Calculated properties

When Co2P2TiZr [#115] is calculated with WC, the calculated smallest direct gap is 1.481 eV. When BaGaLiP2 [#119] is calculated with HSE06@PBE, the calculated smallest direct gap is 1.161 eV. When ordered Mg0.75Zn0.25O [#215] (-1.5% biaxial strain parallel to (001), zero out-of-plane strain) is calculated with LAK, the calculated smallest direct gap is 3.537 eV. We ran PBE0 on CaH2O2 [#164] (biaxially strained by -1.5% in the (0001) plane) and found that its calculated smallest direct gap is 6.892 eV. When rhombohedral LiNbO3 [#161] (pressure: 6 GPa) is calculated with HSE06@PBE, the calculated smallest direct gap is 5.628 eV. In experiments on LiNbO3 (R3c) at ambient pressure, the smallest direct gap is 3.8 eV (single crystal, optical absorption). When AlB7N8 [Cmm2] is calculated with PBEsol+D3(BJ), the calculated smallest direct gap is 3.901 eV. We ran revTPSS on Sb2STe2 [Cm] (at 4.5 GPa) (remark: doubtful: the gap is so narrow that the bands may be crossed or inverted) and found that its calculated smallest direct gap is 0.131 eV. When a sheet of Bi2Sb2SeS2Te3 is calculated with HSEsol, the calculated smallest direct gap is 1.184 eV. When O6PbSbTa [#216] is calculated with HSE06@PBE, the calculated smallest direct gap is 4.747 eV. When Zn3S2Te [P3m1] (-2% biaxial strain in the (0001) plane) is calculated with GGA-PBEsol, the calculated smallest direct gap is 0.203 eV. We ran HSEsol on CaV2O6 [C2/m] and found that its calculated smallest direct gap is 4.372 eV. When a 2D sheet of Re2S3Se3W (+1% equibiaxial in-plane strain) is calculated with HSE06@PBE, the calculated smallest direct gap is 1.038 eV. We ran r²SCAN on C6Si5Sn [#156] (pressure: 3 GPa) and found that its calculated smallest direct gap is 2.756 eV. We ran HSE06@PBE on O8SiSn6 [#186] (ε_[0001] = +0.5%, uniaxial) and found that its calculated smallest direct gap is 2.593 eV. We ran HSE06@PBE on AlGa2P3 [#156] (lattice fixed to that of AlGa2As3) and found that its calculated smallest direct gap is 1.912 eV. When Ge3SiO8 [Cmmm] (+3% biaxial strain in the (001) plane) is calculated with SCAN, the calculated smallest direct gap is 2.568 eV. When BiLaO6Sc2 [#155] is calculated with HSE06, the calculated smallest direct gap is 2.938 eV. We ran LDA on AlAs2Ga2Sb [#44] (uniaxial ε_[100] = -2.25%, ε⊥ = 0) and found that its calculated smallest direct gap is 0.449 eV. We ran PBE0@PBE on AsB2GaN2 [#8] (biaxially strained by +2.4% in the (001) plane) and found that its calculated smallest direct gap is 2.513 eV. When corundum-type In2O3 (+2% biaxial strain parallel to (0001), zero out-of-plane strain) is calculated with HSE06@PBE, the calculated smallest direct gap is 2.143 eV. Experiment gives unstrained In2O3 (Ia-3) an optical gap of 3.7 eV. We ran HSE03 on Cu2GaAlO4 [P2/m] (on the lattice of Cu2InAlO4) and found that its calculated smallest direct gap is 2.332 eV. We ran GGA-PBE on HfZr3O8 [Pmmm] (at 9 GPa) and found that its calculated smallest direct gap is 3.477 eV. When Sr2AlTaO6 [P4/mmm] (+1.5% biaxial strain in the (001) plane) is calculated with HSE06@PBE, the calculated smallest direct gap is 3.474 eV. When Li2NbO6Ta [#25] is calculated with HSE06@PBE, the calculated smallest direct gap is 4.467 eV.